Relaxed structures from a DFT study of randomly placed Hf atoms on Sc sites in Al3Sc (Pm-3m); 2.9 per 100 lattice sites, or 12% of the Sc sites

They can include metastable forms, forms that only their symmetry keeps from distorting, and reference structures, such as a clean host or a free molecule. Many lattices were held, and may come from another functional. Learned potentials proposed many of the starting structures, and made any amorphous part.

A periodic cell (156 Al, 6 Hf and 46 Sc atoms), relaxed in PBEsol with the lattice free:
208
Lattice="-0.0007 8.1429 -12.2128 -0.0001 12.2135 8.1412 16.2642 -0.0005 0.0005" pbc="T T T"
Al 2.032 8.141 -10.177
Al 6.097 8.143 -10.177
Al 10.166 8.145 -10.177
Al 14.232 8.143 -10.176
Al 4.064 10.178 -10.179
Al 8.133 10.178 -10.178
Al 12.197 10.178 -10.178
Al 16.26 10.178 -10.178
Al 2.032 6.106 -8.137
Al 6.097 6.107 -8.137
Al 10.167 6.106 -8.141
Al 14.231 6.106 -8.141
Sc 0 8.139 -8.139
Sc 4.063 8.14 -8.138
Sc 8.132 8.143 -8.139
Sc 12.2 8.144 -8.141
Al 2.031 10.178 -8.139
Al 6.098 10.179 -8.139
Al 10.165 10.179 -8.142
Al 14.233 10.178 -8.142
Sc -0.002 12.215 -8.139
Sc 4.063 12.211 -8.138
Sc 8.132 12.213 -8.141
Hf 12.201 12.214 -8.14
Al 2.032 14.248 -8.139
Al 2.031 4.074 -6.108
Al 6.097 4.074 -6.106
Al 14.235 4.069 -6.104
Al 0.003 6.106 -6.109
Al 4.062 6.107 -6.109
Al 8.126 6.105 -6.107
Al 12.2 6.105 -6.108
Al 2.031 8.138 -6.107
Al 6.099 8.14 -6.107
Al 10.166 8.145 -6.105
Al 14.232 8.143 -6.105
Al -0.001 10.177 -6.105
Al 4.064 10.176 -6.105
Al 8.131 10.177 -6.106
Al 12.197 10.178 -6.105
Al 2.031 12.213 -6.106
Al 6.098 12.211 -6.106
Al 10.166 12.214 -6.105
Al 14.232 12.215 -6.104
Al 4.062 14.248 -6.107
Al 8.133 14.247 -6.105
Al 12.199 14.249 -6.106
Al 16.26 14.247 -6.105
Al 2.031 16.285 -6.107
Al 6.098 16.286 -6.106
Al 10.167 16.284 -6.106
Al 14.23 16.284 -6.106
Hf 0.007 4.073 -4.071
Hf 4.061 4.077 -4.071
Sc 8.129 4.073 -4.072
Sc 12.2 4.068 -4.074
Al 2.033 6.109 -4.071
Al 6.098 6.106 -4.072
Al 10.167 6.107 -4.071
Al 14.233 6.105 -4.071
Sc 0.002 8.138 -4.071
Hf 4.064 8.136 -4.071
Sc 8.13 8.14 -4.071
Sc 12.202 8.144 -4.072
Al 2.033 10.177 -4.07
Al 6.097 10.177 -4.07
Al 10.166 10.178 -4.07
Al 14.233 10.178 -4.069
Sc 4.062 12.214 -4.071
Sc 8.133 12.21 -4.071
Sc 12.201 12.215 -4.072
Sc 16.262 12.212 -4.07
Al 2.031 14.249 -4.071
Al 6.099 14.249 -4.07
Al 10.166 14.249 -4.069
Al 14.231 14.249 -4.07
Hf -0.001 16.284 -4.071
Sc 4.063 16.285 -4.071
Sc 8.133 16.284 -4.071
Sc 12.201 16.28 -4.07
Al 2.033 18.322 -4.07
Al 6.098 18.321 -4.07
Al 10.167 18.32 -4.07
Al 14.23 18.32 -4.07
Al 0.002 2.035 -2.035
Al 4.063 2.036 -2.036
Al 8.128 2.036 -2.037
Al 12.201 2.035 -2.036
Al 2.033 4.075 -2.034
Al 6.098 4.074 -2.036
Al 10.166 4.072 -2.037
Al 14.233 4.072 -2.038
Al 0.003 6.108 -2.035
Al 4.062 6.108 -2.035
Al 8.127 6.106 -2.036
Al 12.2 6.105 -2.037
Al 2.031 8.14 -2.036
Al 6.099 8.141 -2.035
Al 10.167 8.146 -2.037
Al 14.231 8.143 -2.037
Al -0.001 10.178 -2.038
Al 4.065 10.177 -2.038
Al 8.131 10.177 -2.037
Al 12.197 10.178 -2.037
Al 2.032 12.214 -2.035
Al 6.097 12.211 -2.036
Al 10.166 12.214 -2.036
Al 14.232 12.216 -2.036
Al 4.062 14.249 -2.035
Al 8.133 14.248 -2.036
Al 12.199 14.248 -2.037
Al 16.261 14.248 -2.036
Al 2.033 16.286 -2.034
Al 6.097 16.286 -2.035
Al 10.166 16.283 -2.035
Al 14.231 16.283 -2.036
Al -0.002 18.321 -2.035
Al 4.062 18.319 -2.035
Al 8.131 18.32 -2.035
Al 12.199 18.318 -2.034
Sc 0 0.001 -0.002
Sc 4.062 0.001 -0.003
Sc 8.132 0.001 0
Sc 12.203 0.001 0.003
Al 2.032 2.037 -0.004
Al 6.098 2.037 -0.002
Al 10.166 2.037 0.004
Al 14.233 2.036 0.002
Sc 0 4.073 -0.003
Sc 4.062 4.074 -0.007
Sc 8.132 4.072 -0.001
Sc 12.202 4.07 -0.002
Al 2.032 6.107 -0.007
Al 6.098 6.107 -0.004
Al 10.167 6.107 0.003
Al 14.232 6.107 0.001
Sc -0.001 8.142 -0.006
Sc 4.063 8.141 -0.005
Sc 8.133 8.143 -0.003
Sc 12.2 8.142 0.001
Al 2.032 10.179 -0.002
Al 6.098 10.178 -0.002
Al 10.166 10.178 0.001
Al 14.232 10.179 0.001
Sc 0 12.218 -0.001
Sc 4.063 12.214 0
Sc 8.131 12.213 0
Hf 12.203 12.215 0.001
Al 2.033 14.25 0.003
Al 6.096 14.25 0.003
Al 10.166 14.249 0
Al 14.234 14.25 0
Sc 0 16.283 0.001
Sc 4.06 16.287 0.003
Sc 8.131 16.282 0.003
Sc 12.204 16.28 0
Al 2.032 4.071 2.035
Al 6.097 4.072 2.035
Al 10.166 4.072 2.035
Al 14.233 4.071 2.036
Al 4.064 6.106 2.034
Al 8.134 6.106 2.034
Al 12.197 6.106 2.034
Al 16.26 6.106 2.034
Al 2.031 8.143 2.035
Al 6.099 8.142 2.035
Al 10.166 8.143 2.036
Al 14.232 8.144 2.035
Al 4.064 10.177 2.036
Al 8.134 10.176 2.035
Al 12.198 10.177 2.037
Al 16.261 10.177 2.036
Al 2.032 12.219 2.035
Al 6.097 12.216 2.035
Al 10.165 12.214 2.036
Al 14.234 12.215 2.037
Al 0 14.249 2.034
Al 4.062 14.25 2.035
Al 8.13 14.249 2.035
Al 12.2 14.249 2.035
Al 10.166 16.282 2.035
Al 6.098 6.106 4.071
Al 10.168 6.107 4.071
Al 14.232 6.107 4.073
Sc 4.062 8.141 4.073
Sc 8.135 8.139 4.07
Sc 12.202 8.142 4.071
Sc 16.261 8.139 4.072
Al 2.031 10.178 4.074
Al 6.098 10.178 4.071
Al 10.167 10.178 4.069
Al 14.232 10.178 4.072
Sc 0 12.216 4.071
Sc 4.062 12.216 4.071
Sc 8.131 12.217 4.068
Sc 12.203 12.216 4.068
Al 2.034 14.251 4.071
Al 6.095 14.253 4.071
Al 10.165 14.25 4.069
Al 14.235 14.252 4.069
Al -0.002 10.178 6.103
Al 4.062 10.177 6.105
Al 8.132 10.177 6.105
Al 12.2 10.178 6.105
Al 2.032 12.217 6.105
Al 6.097 12.217 6.105
Al 10.168 12.214 6.106
Al 14.232 12.214 6.106

A periodic cell (156 Al, 6 Hf and 46 Sc atoms), relaxed in PBEsol with the lattice free:
208
Lattice="-12.2122 -8.1395 -4.0725 -8.1403 4.0723 12.2091 -4.0733 12.2105 -8.1394" pbc="T T T"
Al -14.251 4.075 -10.176
Al -12.221 6.105 -10.175
Al -14.254 2.038 -8.14
Hf -16.287 4.077 -8.14
Sc -12.219 4.073 -8.14
Al -14.251 6.108 -8.141
Al -10.178 6.106 -8.14
Sc -12.218 8.14 -8.14
Sc -8.14 8.141 -8.14
Al -6.106 10.177 -8.137
Al -12.217 -2.036 -6.107
Al -14.251 0.001 -6.106
Al -10.179 0.001 -6.106
Al -16.289 2.037 -6.11
Al -12.218 2.035 -6.107
Al -18.321 4.074 -6.107
Al -14.251 4.074 -6.105
Al -10.178 4.071 -6.106
Al -16.289 6.106 -6.106
Al -12.219 6.105 -6.107
Al -8.14 6.105 -6.105
Al -14.25 8.139 -6.105
Al -10.177 8.142 -6.104
Al -6.106 8.142 -6.104
Al -8.141 10.177 -6.104
Al -4.074 10.177 -6.102
Al -6.11 12.214 -6.104
Sc -12.213 -8.136 -4.069
Sc -12.217 -4.071 -4.07
Al -14.25 -2.034 -4.069
Al -10.179 -2.035 -4.068
Sc -16.287 0.002 -4.076
Sc -12.218 -0.002 -4.068
Sc -8.141 0.001 -4.071
Al -18.319 2.037 -4.071
Al -14.251 2.037 -4.071
Al -10.179 2.036 -4.072
Al -6.106 2.036 -4.07
Sc -16.288 4.071 -4.074
Sc -12.217 4.071 -4.074
Sc -8.14 4.07 -4.071
Hf -4.069 4.07 -4.07
Al -18.32 6.108 -4.076
Al -14.251 6.105 -4.075
Al -10.177 6.106 -4.069
Al -6.107 6.105 -4.071
Al -2.036 6.105 -4.068
Sc -16.289 8.137 -4.077
Sc -12.216 8.14 -4.073
Sc -8.137 8.144 -4.068
Sc -4.073 8.139 -4.069
Al -10.177 10.177 -4.067
Al -6.105 10.179 -4.067
Sc -8.142 12.215 -4.069
Al -12.213 -6.102 -2.037
Al -14.25 -4.067 -2.035
Al -10.178 -4.07 -2.036
Al -6.106 -4.069 -2.035
Al -16.285 -2.034 -2.037
Al -12.217 -2.036 -2.035
Al -8.145 -2.035 -2.036
Al -18.317 0.002 -2.037
Al -14.251 -0.001 -2.037
Al -10.177 -0.002 -2.035
Al -6.106 0.004 -2.035
Al -16.288 2.035 -2.038
Al -12.217 2.035 -2.037
Al -8.139 2.034 -2.035
Al -4.072 2.035 -2.035
Al -18.319 4.07 -2.037
Al -14.251 4.069 -2.037
Al -10.177 4.071 -2.036
Al -6.106 4.07 -2.035
Al -2.035 4.071 -2.034
Al -20.358 6.108 -2.039
Al -16.289 6.105 -2.038
Al -12.213 6.104 -2.037
Al -8.142 6.105 -2.035
Al -4.073 6.105 -2.033
Al -18.321 8.14 -2.038
Al -14.25 8.142 -2.037
Al -10.175 8.144 -2.036
Al -6.107 8.144 -2.035
Al -16.287 10.176 -2.039
Al -12.211 10.176 -2.038
Al -8.141 10.176 -2.036
Al -10.177 12.214 -2.037
Al -14.249 -6.102 0.001
Sc -16.281 -4.071 0.001
Hf -12.215 -4.071 -0.001
Al -14.247 -2.035 -0.002
Al -10.178 -2.034 -0.001
Al -6.105 -2.033 0
Hf -16.282 -0.002 -0.002
Sc -12.214 0 -0.002
Sc -8.142 0.001 0.002
Sc -4.067 0.004 0.001
Al -18.32 2.036 -0.004
Al -14.248 2.037 -0.002
Al -10.176 2.036 0.003
Al -6.104 2.036 0
Al -2.036 2.038 0.003
Sc -20.354 4.071 -0.004
Sc -16.287 4.069 -0.004
Sc -12.212 4.068 0
Sc -8.137 4.071 0
Sc -4.071 4.072 0.006
Al -22.392 6.109 -0.003
Al -18.32 6.108 -0.004
Al -14.249 6.106 -0.001
Al -10.175 6.106 0.001
Al -6.106 6.106 0.004
Sc -20.359 8.141 -0.002
Sc -16.285 8.142 -0.003
Sc -12.209 8.142 -0.003
Sc -8.138 8.14 0.004
Al -18.322 10.177 -0.001
Al -14.247 10.178 -0.001
Al -10.175 10.177 -0.001
Sc -12.21 12.214 -0.005
Hf -8.139 12.212 -0.002
Al -10.177 14.248 -0.002
Al -14.249 -4.07 2.033
Al -16.284 -2.034 2.032
Al -12.215 -2.035 2.031
Al -8.144 -2.035 2.035
Al -18.318 0.001 2.031
Al -14.247 0 2.033
Al -10.177 0.002 2.033
Al -6.104 0.003 2.035
Al -20.355 2.037 2.031
Al -16.285 2.036 2.031
Al -12.213 2.036 2.033
Al -8.141 2.036 2.034
Al -4.069 2.036 2.036
Al -22.39 4.075 2.033
Al -18.321 4.071 2.033
Al -14.247 4.069 2.033
Al -10.176 4.072 2.034
Al -6.104 4.075 2.037
Al -20.359 6.107 2.033
Al -16.285 6.106 2.032
Al -12.211 6.106 2.032
Al -8.14 6.106 2.034
Al -18.321 8.143 2.034
Al -14.246 8.143 2.033
Al -10.177 8.143 2.034
Al -16.284 10.177 2.033
Al -12.21 10.176 2.033
Al -8.141 10.176 2.035
Al -14.245 12.213 2.033
Al -10.178 12.214 2.034
Al -12.21 14.249 2.033
Sc -16.283 -4.068 4.059
Al -18.317 -2.032 4.062
Al -14.248 -2.034 4.065
Al -10.176 -2.034 4.066
Sc -20.352 0 4.062
Sc -16.283 0.001 4.063
Sc -12.212 0 4.062
Sc -8.139 0.003 4.07
Al -18.32 2.037 4.067
Al -14.246 2.037 4.067
Al -10.176 2.037 4.069
Al -6.104 2.037 4.072
Sc -20.36 4.072 4.068
Sc -16.284 4.069 4.065
Sc -12.21 4.074 4.07
Hf -8.137 4.074 4.071
Al -18.319 6.108 4.069
Al -14.248 6.106 4.071
Al -10.175 6.108 4.071
Al -6.105 6.108 4.07
Sc -16.28 8.143 4.07
Sc -12.21 8.139 4.069
Sc -8.142 8.141 4.069
Al -14.245 10.178 4.071
Al -10.177 10.177 4.069
Sc -12.21 12.213 4.072
Al -18.319 -4.07 6.101
Al -20.357 -2.033 6.1
Al -16.283 -2.034 6.101
Al -18.319 0.004 6.102
Al -14.247 0.002 6.102
Al -10.176 0.004 6.103
Al -16.285 2.036 6.103
Al -12.21 2.036 6.103
Al -8.14 2.037 6.103
Al -4.069 2.036 6.102
Al -14.247 4.074 6.103
Al -10.175 4.075 6.103
Al -6.104 4.073 6.103
Al -16.282 6.106 6.102
Al -12.211 6.107 6.103
Al -8.141 6.107 6.103
Al -14.246 8.142 6.104
Al -10.176 8.14 6.103
Al -12.214 10.176 6.103
Al -18.319 -2.031 8.143
Sc -16.285 0.001 8.14
Sc -12.211 0 8.138
Al -14.246 2.038 8.14
Al -10.175 2.037 8.136
Sc -12.208 4.075 8.137
Sc -8.14 4.073 8.135
Al -10.175 6.108 8.138
Al -12.211 2.038 10.172
Al -10.173 4.076 10.173

A periodic cell (156 Al, 6 Hf and 46 Sc atoms), relaxed in PBEsol with the lattice free:
208
Lattice="-4.075 12.2096 -0.0005 -0.0006 0.0004 -16.2771 -16.2915 -4.067 -0.0004" pbc="T T T"
Al -16.299 -2.032 -14.245
Al -12.215 -2.032 -14.245
Al -8.144 -2.032 -14.247
Al -14.257 0.003 -14.245
Al -10.177 0.003 -14.248
Al -6.111 0.005 -14.246
Al -2.038 0.003 -14.245
Al -16.298 2.036 -14.245
Al -12.218 2.035 -14.245
Al -8.142 2.035 -14.246
Al -4.078 2.036 -14.243
Al -18.331 4.072 -14.245
Al -14.257 4.074 -14.244
Al -10.181 4.069 -14.246
Al -6.112 4.066 -14.245
Al -2.038 4.068 -14.243
Al -16.294 6.107 -14.245
Al -12.221 6.106 -14.247
Al -8.146 6.104 -14.247
Al -4.077 6.104 -14.247
Al -18.33 8.143 -14.244
Al -14.254 8.144 -14.246
Al -10.182 8.146 -14.247
Al -6.113 8.141 -14.246
Al -8.151 10.176 -14.248
Al -4.079 10.175 -14.245
Al -14.256 -2.03 -12.205
Al -10.18 -2.031 -12.212
Sc -16.297 0.002 -12.211
Sc -12.218 0.001 -12.21
Sc -8.142 0.002 -12.213
Sc -4.076 0.004 -12.216
Sc -0.004 0.004 -12.21
Al -14.257 2.036 -12.206
Al -10.181 2.035 -12.21
Al -6.11 2.036 -12.215
Al -2.04 2.036 -12.21
Sc -16.295 4.07 -12.208
Sc -12.218 4.07 -12.21
Sc -8.144 4.067 -12.214
Sc -4.075 4.068 -12.212
Al -18.331 6.109 -12.208
Al -14.256 6.108 -12.208
Al -10.182 6.106 -12.208
Al -6.112 6.105 -12.21
Al -2.04 6.105 -12.208
Sc -16.293 8.144 -12.21
Sc -12.218 8.144 -12.213
Sc -8.147 8.143 -12.213
Sc -4.077 8.138 -12.212
Al -10.183 10.177 -12.214
Al -6.112 10.177 -12.21
Al -16.294 -2.031 -10.175
Al -12.222 -2.032 -10.174
Al -8.146 -2.034 -10.174
Al -14.256 0.003 -10.174
Al -10.181 0.002 -10.174
Al -6.108 0.002 -10.174
Al -2.039 0.004 -10.174
Al -16.295 2.036 -10.175
Al -12.223 2.034 -10.174
Al -8.148 2.035 -10.174
Al -4.073 2.034 -10.175
Al -18.331 4.072 -10.174
Al -14.256 4.071 -10.174
Al -10.182 4.072 -10.173
Al -6.111 4.072 -10.173
Al -2.04 4.071 -10.174
Al -16.294 6.108 -10.173
Al -12.22 6.106 -10.173
Al -8.149 6.105 -10.174
Al -4.074 6.104 -10.174
Al -18.331 8.146 -10.173
Al -14.255 8.142 -10.173
Al -10.183 8.14 -10.174
Al -6.112 8.141 -10.174
Al -8.148 10.177 -10.175
Al -4.076 10.175 -10.173
Al -14.255 -2.03 -8.138
Al -10.18 -2.032 -8.135
Hf -16.294 0.003 -8.138
Sc -12.217 0.001 -8.135
Sc -8.143 0 -8.137
Sc -4.075 0.001 -8.133
Sc -0.002 0.003 -8.137
Al -14.256 2.036 -8.139
Al -10.181 2.035 -8.135
Al -6.11 2.036 -8.136
Al -2.04 2.035 -8.139
Sc -16.294 4.07 -8.138
Sc -12.22 4.068 -8.137
Sc -8.147 4.069 -8.133
Sc -4.075 4.07 -8.137
Al -18.331 6.109 -8.137
Al -14.255 6.108 -8.138
Al -10.182 6.106 -8.136
Al -6.112 6.105 -8.135
Al -2.04 6.105 -8.139
Sc -16.295 8.147 -8.137
Sc -12.216 8.144 -8.133
Sc -8.148 8.142 -8.137
Sc -4.077 8.137 -8.136
Al -10.183 10.177 -8.133
Al -6.112 10.177 -8.136
Al -16.294 -2.033 -6.103
Al -12.22 -2.032 -6.102
Al -8.143 -2.031 -6.101
Al -14.256 0.003 -6.102
Al -10.179 0.002 -6.101
Al -6.11 -0.001 -6.101
Al -2.039 0.001 -6.102
Al -16.295 2.037 -6.103
Al -12.221 2.035 -6.103
Al -8.147 2.033 -6.101
Al -4.075 2.034 -6.102
Al -18.331 4.071 -6.103
Al -14.255 4.07 -6.103
Al -10.182 4.072 -6.102
Al -6.11 4.072 -6.102
Al -2.041 4.071 -6.103
Al -16.294 6.108 -6.104
Al -12.217 6.105 -6.103
Al -8.148 6.106 -6.102
Al -4.077 6.103 -6.103
Al -18.331 8.146 -6.103
Al -14.255 8.144 -6.102
Al -10.182 8.143 -6.101
Al -6.112 8.141 -6.102
Al -8.151 10.176 -6.103
Al -4.079 10.174 -6.104
Al -14.256 -2.03 -4.07
Al -10.18 -2.032 -4.066
Sc -16.298 0.001 -4.068
Sc -12.217 0.002 -4.068
Hf -8.138 0 -4.062
Sc -4.077 0.001 -4.064
Sc -0.007 0.001 -4.068
Al -14.256 2.035 -4.071
Al -10.181 2.036 -4.066
Al -6.107 2.037 -4.062
Al -2.04 2.035 -4.067
Sc -16.294 4.069 -4.071
Sc -12.213 4.069 -4.068
Sc -8.143 4.067 -4.065
Sc -4.078 4.068 -4.068
Al -18.331 6.108 -4.069
Al -14.254 6.108 -4.069
Al -10.181 6.107 -4.069
Al -6.112 6.105 -4.067
Al -2.04 6.105 -4.068
Sc -16.292 8.146 -4.069
Sc -12.215 8.146 -4.066
Hf -8.147 8.145 -4.064
Sc -4.079 8.137 -4.066
Al -10.181 10.176 -4.065
Al -6.112 10.177 -4.066
Al -16.299 -2.033 -2.036
Al -12.213 -2.032 -2.036
Al -14.257 0.003 -2.035
Al -10.179 0.003 -2.034
Al -6.107 0.001 -2.036
Al -2.039 0.001 -2.034
Al -16.297 2.035 -2.035
Al -12.215 2.034 -2.036
Al -8.142 2.037 -2.037
Al -4.079 2.035 -2.038
Al -18.331 4.072 -2.035
Al -14.255 4.072 -2.036
Al -10.181 4.069 -2.034
Al -6.111 4.067 -2.036
Al -2.039 4.068 -2.036
Al -16.293 6.107 -2.035
Al -12.218 6.106 -2.035
Al -8.145 6.104 -2.035
Al -4.079 6.102 -2.034
Al -18.33 8.143 -2.035
Al -14.254 8.147 -2.036
Al -10.181 8.148 -2.035
Al -6.112 8.141 -2.033
Al -12.215 10.176 -2.037
Al -8.153 10.177 -2.033
Al -4.08 10.175 -2.034
Al -14.255 -2.03 0
Al -10.177 -2.031 -0.003
Sc -16.299 -0.001 -0.002
Sc -12.214 0.002 -0.003
Hf -8.135 0.003 -0.007
Hf -4.078 0.004 -0.004
Sc -0.004 0.002 -0.002
Al -14.257 2.035 0
Al -10.179 2.036 -0.003
Al -6.108 2.037 -0.004
Al -2.039 2.033 -0.001
Sc -16.295 4.069 -0.002
Sc -12.215 4.067 -0.003
Sc -8.142 4.066 -0.006
Hf -4.077 4.064 -0.003
Al -18.33 6.108 0
Al -14.254 6.108 -0.001
Al -10.181 6.105 -0.003
Al -6.11 6.102 -0.002
Al -2.041 6.104 -0.001
Sc -16.29 8.147 -0.003
Sc -12.213 8.147 -0.007
Sc -8.147 8.14 -0.004
Sc -4.082 8.142 -0.003
Al -10.179 10.177 -0.005
Al -6.115 10.179 -0.002
